Computed values

amorphous SiO$_2$ with 4.1 OH per 100 Å² of surface, reaction O-H* + Hf(OtBu)4 → O-Hf(OtBu)3* + tBuOH (Hf(OtBu)4 = tetrakis(tert-butoxo)hafnium) at a full inhibitor layer of butylphosphonic acid (bound by BuPO3H2 + OH* → PC4H10O3* + H2O; 3.4 per nm²), at a gas pressure of 10 Pa, in a 1.45 nm² simulation cell
functional: transition-state theory on optB88-vdW//r2SCAN+rVV10
remark: not checked against measurements; crowded by its periodic images; from a constrained structure, not a true saddle; one patch of a glass that a learned potential made; other bonds change too; the final products' energy is unknown; the slab has a lower form; with estimated vibrations
log10 of net reaction events per site per second at 150 °C, disregarding competing reactions: -74.9
log10 of net reaction events per site per second at 250 °C, disregarding competing reactions: -62.1
log10 of net reaction events per site per second at 350 °C, disregarding competing reactions: -53.5